Simulation summary

| crystal | space group | system | method | remark | result | experiment |
|---|---|---|---|---|---|---|
| orthorhombic CoCu | Cmmm, no. 65 | at 5 GPa | PBEsol | - | longest distance from Cu to its first shell of neighbours 2.874 Å; change in volume -2.346 % | - |
| trigonal Ag$_5$O$_6$PbSn | P312, no. 149 | -1.5% uniaxial strain along [11-20] | r2SCAN | - | lattice constant c 6.462 Å; density 8.398 g/cm³; mean distance to the nearest neighbour 2.154 Å; shortest distance from Sn to its first shell of neighbours 2.095 Å; longest distance from Sn to its first shell of neighbours 2.101 Å | - |
| Mo2S3Se | P3m1 | +1.2% shear strain between [11-20] and [0001] | PBE+D3(BJ) | - | mean distance to the nearest neighbour 2.421 Å; shortest distance from Mo to its first shell of neighbours 2.396 Å; longest distance from Mo to its first shell of neighbours 2.517 Å | - |
| trigonal CCr$_2$HfN$_2$ | P3m1, no. 156 | - | PBE | - | density of states within about 0.4 eV of the Fermi level 0.594 states/eV per atom; spin polarisation near the Fermi level 48.51 %; largest spin moment on one atom 2.533 μB | - |
| orthorhombic AlGaInN$_3$ | Cmc2$_1$, no. 36 | at 2.5 GPa | PBEsol | - | volume 12.1 Å³/atom | - |
| B3N2P | Amm2 | - | PBE+D3(BJ)+SOC | doubtful: it includes the strain energy of another functional's geometry | formation energy -0.25 eV/atom | - |
| TiWRh3Co3 | P-4m2 | - | PBE | - | lattice constant a 3.711 Å; lattice constant c 7.535 Å; density 11.47 g/cm³; mean distance to the nearest neighbour 2.592 Å | - |
| hexagonal digallium triselenide | P6$_1$22, no. 178 | at 3 GPa | HSE06@PBE | - | calculated smallest direct gap 2.189 eV | Ga2Se3 (α, sphalerite, F-43m) at ambient pressure: smallest direct gap 2.1 eV |
| tetragonal CuGaI$_4$ | I-4, no. 82 | +2.25% biaxial strain in the (001) plane, other dimensions held | PBEsol | - | calculated smallest direct gap 1.759 eV | - |
| lead monoxide | - | isolated sheet, -1% biaxial strain in its plane | HSE06@PBE | - | electron affinity 1.82 eV | - |
| monoclinic HfPtS$_2$Te$_2$ | Pm, no. 6 | -2% biaxial strain in the (001) plane | rev-vdW-DF2 | - | longest distance from S to its first shell of neighbours 2.613 Å; strain normal to the (001) plane 2.263 % | - |
| monoclinic Ge$_8$S$_3$Se$_5$ | P2/m, no. 10 | - | PET-OMAD-S (machine-learned potential) | - | formation energy -0.25 eV/atom | - |